Sc5SeS4 (space group R-3m) by r2SCAN meta-GGA => smallest principal value of the phonon-limited resistivity tensor at 300 K 42.94 μΩ-cm
Sc2CoIn8 (space group P4/mmm) by r2SCAN meta-GGA => root-mean-square Fermi speed ⟨v_F²⟩^(1/2) 6.24 10⁵ m/s, ωp (E ∥ a) 4.73 eV, ωp (E ∥ b) 4.73 eV, plasma frequency along the c axis 3.03 eV
Li2MnCrO4 (space group C2/m) by r2SCAN meta-GGA => net magnetization 0.00 μ_B/atom
La4Ge2Bi (space group I-42d) by r2SCAN meta-GGA => shear modulus μ 26 GPa, tensile modulus 67 GPa